Computed values

* ordered Mg₀.₅Zn₀.₅Ag₃ [P4/mmm]: LAK (remark: doubtful: it includes the strain energy of another functional's geometry) formation energy 0.04 eV per atom
* ordered Ta₀.₅Nb₀.₅C [P6̄m2], (101̄0) in-plane biaxial strain of +1.5%: r²SCAN density of states at the Fermi level 0.787 states/eV per atom, average vF 3.745 10⁵ m/s
* SnCdS₂ [P4/mmm], under uniaxial strain of +3% in the [100] direction: r²SCAN (remark: without LO-TO splitting) highest-frequency Γ mode without LO–TO splitting 194 cm⁻¹
* ordered Ge₀.₅Sn₀.₅S₀.₅Se₀.₅ [R3m]: GGA-PBEsol formation energy -0.35 eV per atom
* Pt₅InAs [P4/mmm], (100) in-plane biaxial strain of +3%: MACE-MPA-0 (machine-learned potential) elastic strain energy 14.94 meV atom⁻¹, mean in-plane normal stress in the tension-positive convention 4.399 GPa
* ordered KTa₀.₅Nb₀.₅O₃ [Pm], (001) in-plane biaxial strain of -0.75%: r²SCAN elastic strain energy 1.232 meV atom⁻¹, mean in-plane normal stress in the tension-positive convention -2.205 GPa
* rock salt vanadium(IV) carbide: revPBE formation energy -0.51 eV per atom; vs expt.: formation enthalpy = -102 kJ/mol (NaCl type, 298 K)
* BeHg2Zn [P21]: GGA-PBEsol D(E) averaged from about 0.2 eV below to about 0.2 eV above EF 0.277 states/eV per atom